Calculated properties

monoclinic MgPb₂SnS₄ in P2/m, -1.2% uniaxial strain along [100] by PET-OMat-S (machine-learned potential) → mean atomic volume 24.1 Å³ per atom
rhombohedral LuSc₃O₆ in R3 by mBEEF → mean atomic volume 12.4 Å³ per atom
AgRhSe2 in R3m by PBEsol → mean atomic volume 20.2 Å³ per atom
LaCuGe in P-6m2 by PET-OMat-S (machine-learned potential) → formation energy from the elements -0.65 eV atom⁻¹
δ-AuSn in P63/mmc, +1% uniaxial strain along [0001], other dimensions held by PBEsol (remark: without LO-TO splitting) → highest optical phonon frequency at Γ 154 cm⁻¹
hexagonal In₂GaAlO₆ in P6̄m2, +1.6% biaxial strain in the (0001) plane by PBEsol+D3(BJ) → computed min. direct gap 1.948 eV
triclinic MgTl₂SeSTe₂ in P1 by HLE17 → conduction-band effective mass 0.18 m₀
InAlPAs in Pmm2 by PBEsol → computed band-gap energy 0.85 eV
tetragonal SrZnPt₂Sn in I4̄m2 by LDA → formation energy from the elements -0.67 eV atom⁻¹
monoclinic SnTi₃S₈ in C2/m by GFN1-xTB (tight binding) (remark: doubtful: it relaxed to a cell whose proportions differ from the given one's by over 8%) → lowest optical phonon frequency at Γ (imaginary shown as negative) 14.02 cm⁻¹
Ag5BrI4 in I4/mmm, +1% biaxial strain in the (110) plane by PBEsol → mean atomic volume 26.4 Å³ per atom
monoclinic NiHf in P2₁/m by r2SCAN (remark: without LO-TO splitting) → highest optical phonon frequency at Γ 228 cm⁻¹
hexagonal ScInO₂ in P6₃/mmc by vdW-DF-cx → mean atomic volume 13.9 Å³ per atom
monoclinic GaAl₃As₂PSb in Pm, +0.5% biaxial strain in the (001) plane by optB86b-vdW → computed min. direct gap 0.185 eV
monoclinic AgZnGaS₃ in Cm by optB88-vdW → conduction-band effective mass 0.14 m₀
orthorhombic Zn₃HgS₃Te in Pmm2 by r2SCAN → lowest optical phonon frequency at Γ (imaginary shown as negative) 18.78 cm⁻¹
trigonal Mg₂Al₂S₃Te₂ in P3̄m1, -2.4% biaxial strain in the (0001) plane by HSE06+D3 → strain component in the direction normal to (0001) 0.924 %
rhombohedral RbBiSe₂ in R3̄m by PBEsol → lowest optical phonon frequency at Γ (imaginary shown as negative) 56.39 cm⁻¹, orientationally averaged electronic relative permittivity εr,∞ 9.267, directionally averaged long-wavelength refractive index 3.044
Hf2S in P63/mmc, -1.5% biaxial strain in the (0001) plane by HSE06 → lowest optical phonon frequency at Γ (imaginary shown as negative) 79.90 cm⁻¹
rhombohedral Ba₃Cd₃SbAs₂H₃ in R3 by HSEsol → mean atomic volume 23.2 Å³ per atom
orthorhombic TaVIr₂O₈ in Immm, -1% biaxial strain in the (001) plane by N12 (remark: doubtful) → mean atomic volume 10.4 Å³ per atom
monoclinic Li₅CuO₄ in C2/m, -1.5% biaxial strain in the (100) plane by MACE-MPA-0 (machine-learned potential) → mean atomic volume 9.9 Å³ per atom
cubic TiOsTe in F4̄3m, on the lattice of TiFeTe by HSE06 → computed band-gap energy 1.81 eV
MgGa2S3Te in P1 by PBEsol (remark: doubtful) → reciprocal of the direction-averaged inverse hole effective mass 0.482 m₀
NaMnSb in P4/nmm by r2SCAN (remark: not the ground state) → formation energy from the elements -0.35 eV atom⁻¹
orthorhombic TiSnSe₄ in P222₁ by r2SCAN (remark: doubtful) → reciprocal of the direction-averaged inverse hole effective mass 1.743 m₀
monoclinic Cu₂HgSiSeTe₃ in Cm by PBEsol → formation energy from the elements -0.12 eV atom⁻¹
orthorhombic Ru₇Pt in Fmm2 by r2SCAN → electron-phonon coupling constant λ 0.505, 300 K electron mean free path 5.793 nm
3R-TaS₂, +1% biaxial strain in the (0001) plane by r²SCAN+D3(BJ) → strain component in the direction normal to (0001) -0.260 %
tetragonal LaGa₆Zn in P4/mmm by HSE06 (remark: without LO-TO splitting) → highest optical phonon frequency at Γ 251 cm⁻¹
TiCrRu5Ir in Amm2, at 16 GPa by AM05 → density of electronic states g(E) within roughly 0.2 eV on either side of the Fermi level 0.964 states/eV per atom
trigonal RbNaZn₂P₂ in P3̄m1 by PBEsol+D3 → formation energy from the elements -0.40 eV atom⁻¹